Calculated properties

Task: estimate the r2SCAN result for a CaHgI2(11-20) slab in R-3m, no. 166 (11.0 Å thick film).
Answer: surface energy γ 0.21 J m-2

Q: What does PBEsol give for a BaZnP(010) slab in C2/m, no. 12 (12.5 Å thick film)?
A: The E_vac − E_VBM is 2.98 eV.

Q: What does HSE06 give for the (10-11) surface of MgMn2F6 in R-3 (9.2 Å film)?
A: The E_vac − E_VBM is 7.54 eV.

Q: What does PBEsol give for a neutral Si-on-Pt antisite defect (site 2 of 3) in Ca2ScPt4Si3 in C222, no. 21 (30-atom supercell)?
A: The average outward breathing displacement of the defect's nearest neighbours is 0.024 Å and the largest displacement of a host atom is 0.036 Å.

Q: What does PBEsol give for F replacing Cl (3-fold site) in Na2Mn3Cl8 in R-3m, no. 166 (site fraction 1/16) (remark: doubtful)?
A: The largest local spin magnetic moment μ_spin is 4.131 μ_B.

Task: estimate the LDA (VWN) result for CrPdAgAu in Pmmm, no. 47.
Answer: density of states N(E) averaged over approximately EF ± 0.4 eV 0.689 states/eV per atom, spin polarization near EF 75.99 % and largest local spin magnetic moment μ_spin 3.527 μ_B

Q: What does HSE06 give for CaMg3La2Pt4 in C222?
A: The calculated Eg is 0.00 eV.

Task: estimate the HSE06 result for a neutral Ge interstitial in NaInGe in F-43m, no. 216 (24-atom host supercell, chemical potentials taken from the elemental phases) (remark: doubtful: it includes the strain energy of another functional's geometry).
Answer: ΔEf 2.32 eV

Q: What does HSE06 give for the (10-10) surface of Ca2Au6Sb in P-3m1 (22.0 Å film)?
A: The calculated Eg is 0.00 eV.

Task: estimate the MS-B86bl result for a Sc2GeTe(11-20) slab in R3m, no. 160 (5.9 Å thick film).
Answer: work function φ 3.69 eV

Task: estimate the HSE12 result for SrCuInSe3 in P2_1/m, no. 11.
Answer: calculated direct gap Eg,dir 1.441 eV

Q: What does r2SCAN give for a V3Ru3Ga2(11-20) slab in R3m, no. 160 (10.5 Å thick film)?
A: The density of states N(E) averaged over approximately EF ± 0.2 eV is 0.756 states/eV per atom.

Q: What does r2SCAN give for Bi replacing Si (next to 1 Ge and 3 Si) in ordered Si0.5Ge0.5 in P2_1/m, no. 11 (site fraction 1/16)?
A: The unit-cell parameter a is 5.585 Å, the cell length b is 3.963 Å, the cell parameter along the c axis is 7.894 Å, the mean distance between the dopant and its 4 nearest neighbours is 2.670 Å and the ΔV_atom/V_atom is 2.374 %.

Q: What does PBEsol+D3(BJ) give for Cd3Zn2Se3TeS in Cm (remark: doubtful: it includes the strain energy of another functional's geometry)?
A: The enthalpy of mixing ΔH_mix from the Cm end members Cd3Zn2Se3Te2 and Cd3Zn2Se3S2 is 7.224 meV per atom.

Task: estimate the PBEsol result for Ni2CuAl4 in Amm2, no. 38.
Answer: E_f -0.43 eV per atom

Task: estimate the r²SCAN+D3(BJ) result for a ZnGaAsS(11-20) slab in R3m, no. 160 (9.8 Å thick film).
Answer: surface energy γ 0.76 J m-2